Computed values

formula; space group; case; method; result; observed
HfSeTe; -; freestanding sheet, two layers, turned 180°, Te over Se; PBE+D3(BJ); "lattice constant a 3.806 Å; mean distance to the nearest neighbour 2.737 Å; height between the outermost atoms 10.41 Å; spacing of the two layers' centres 7.028 Å"; -
Sr2HfTaO6; P4/mmm, tetragonal; 1 + 1 superlattice; PBEsol; "density of states within about 0.4 eV of the Fermi level 0.178 states/eV per atom; shear modulus (Hill average) 89.48 GPa; Young's modulus (Hill average) 231.5 GPa; Poisson's ratio (Hill average) 0.294; longitudinal speed of sound in a polycrystal 6.255 km/s; transverse speed of sound in a polycrystal 3.380 km/s"; -
indium(II) sulfide; -; freestanding sheet, two layers, parallel, S over S; LDA; ionization potential 6.33 eV; -
NbMoSe4; P-6m2, hexagonal; -; LDA; volume 20.3 Å³ per atom; -
BaSrZrSnO6; P4mm, tetragonal; 1 + 1 superlattice; MACE-MPA-0+D3(BJ) (machine-learned potential); volume 14.4 Å³ per atom; -
ordered Hg0.5Zn0.5Te0.5Se0.5; R3m, rhombohedral; -; SevenNet-l3i5 (machine-learned potential); volume 30.2 Å³ per atom; -
CoPd; R-3m, rhombohedral; 2 + 2 superlattice; MEAM (force field); volume 13.0 Å³ per atom; -
ordered ZrSSe0.5Te0.5; Cm, monoclinic; -; rev-vdW-DF2; volume 25.2 Å³ per atom; -
CoNiGe4; R-3m, rhombohedral; -; PBEsol; volume 14.8 Å³ per atom; -
ordered Hf0.5Ti0.5W0.5Mo0.5Si2; Pm, monoclinic; 2 + 2 superlattice; PBEsol; energy of formation -0.38 eV per atom; -
YTaGe2; Pmc21, orthorhombic; -; MACE-MPA-0 (machine-learned potential); bulk modulus 131 GPa; -
platinic oxide; -; freestanding sheet, two layers, parallel, O over O; LDA; binding energy of the two layers 0.053 J/m²; -
AgCu3Ni2Al2; Pmm2, orthorhombic; -; SevenNet-l3i5 (machine-learned potential); energy of formation -0.21 eV per atom; -
Ta2NbN3; P-6; -; SevenNet-0 (machine-learned potential); "shear modulus (Hill average) 77.58 GPa; Young's modulus (Hill average) 213.8 GPa; elastic constant C11 341.4 GPa; elastic constant C12 251.3 GPa; elastic constant C13 237.1 GPa; elastic constant C33 543.1 GPa"; -
Sn2STe; R-3m; -; LDA; volume 26.6 Å³ per atom; -
ordered In0.5Ga0.5Se; -; freestanding sheet, two layers, turned 180°, Se over a hollow; SevenNet-0+D3(BJ) (machine-learned potential); binding energy of the two layers 0.290 J/m²; -
calcium dichloride; -; freestanding sheet, two layers, parallel, Cl over Cl; optB88-vdW; binding energy of the two layers 0.151 J/m²; -
WS2; -; sheet, two layers, turned 180°, S over S; PBE+D3(BJ); binding energy of the two layers 0.366 J/m²; -
Zn2AsBr; -; freestanding sheet, two layers, turned 180°, Br over Br; HSEsol; calculated band gap 0.53 eV; -
ordered In0.5Ga0.5S0.5Se0.5; -; freestanding sheet, two layers, turned 180°, S over Se; PBE+D3(BJ); binding energy of the two layers 0.189 J/m²; -
FeCoPtNi; Pmmm; -; PW91; "density of states within about 0.4 eV of the Fermi level 0.805 states/eV per atom; spin polarisation near the Fermi level -37.81 %; largest spin moment on one atom 2.878 μB"; -
ordered Hf0.5Zr0.5VSiGe; Pmm2, orthorhombic; 2 + 2 superlattice; LDA; density of states within about 0.4 eV of the Fermi level 0.776 states/eV per atom; -
W2S3Se; P3m1; -; GFN1-xTB (tight binding); mean electron mass 0.60 electron masses; -
wurtzite gallium monoarsenide; -; -; PBEsol; calculated band gap 0.39 eV; GaAs (zincblende, F-43m): band gap 1.4 eV